First-principles data

Calculations on a neutral Hf-on-Pt antisite in MgHfPtZn in F-43m (32-atom cell, from the pure elements) with SG4 (remark: doubtful: it includes the strain energy of another functional's geometry) yield a ΔEf of 4.21 eV.
Calculations on CsRbSr2Cl6 in Cmmm with rev-vdW-DF2 yield a mean atomic volume of 34.2 Å³ per atom.
With hybrid DFT (HSE06), we obtain for intermetallic LiMoOsAl in F-43m, no. 216 (remark: doubtful: it includes the strain energy of another functional's geometry) a formation energy from the elements of -0.35 eV per atom.
With hybrid DFT (HSE06), we obtain for the (010) surface of PtPdTe2Se2 in Pc (19.6 Å film) a work function φ of 4.62 eV.